Computed values

rhombohedral BiAlO3 (R3c) was studied in r²SCAN, where its V/N equals 11 Å3/atom. Bi2S2Te (C2/m) (+0.75% strain applied along the [100] axis) was studied in r2SCAN+D3(BJ), where its lattice parameter a equals 7.252 angstrom, its length of lattice vector b equals 4.146 angstrom, its unit-cell parameter c equals 9.915 angstrom, its density ρ equals 7.011 g/cm3, its average nearest-neighbor distance equals 2.843 angstrom and its distance from sulfur to the closest atom in its first coordination shell equals 2.747 angstrom. zinc selenate (I41/a) was studied in DD-RSH-CAM, where its computed minimum direct band gap equals 6.615 eV. w-boron nitride (P63mc) (applied [1-100]–[11-20] shear of +2.25%) was studied in PBEsol, where its lowest q = 0 optical phonon frequency ν_opt (minus sign if imaginary) equals 467.4 cm-1, its average electronic part of the relative permittivity equals 4.648 and its isotropically averaged refractive index n(λ → ∞) equals 2.156. Experiment gives unstrained BN (cubic) an electronic permittivity of 4.5 (polycrystal, 298 K, hot-pressed compact of crystallites, infrared reflectivity oscillator analysis). Experiment gives unstrained BN (cubic, F-43m) a refractive index of 2.097 (at 712.5 nm, 300 K). Within HSE06, Zn7S3Te4 (Imm2) (applied [001]–[100] shear of +4.5%) is found to have a lowest q = 0 optical phonon frequency ν_opt (minus sign if imaginary) of 37.74 cm-1. Within PBEsol, InSnF5 (Immm) (remark: doubtful: two programs disagree under PBEsol) is found to have a computed minimum direct band gap of 2.699 eV. Within PBEsol, Mo3Co2Ni (P-6m2) is found to have a computed VBM–CBM gap of 0.0 eV. Within RS-DDH+SOC, Ca2PbBr6 (C2/m) (+1.2% biaxial strain in the (001) plane) is found to have a computed minimum direct band gap of 4.639 eV.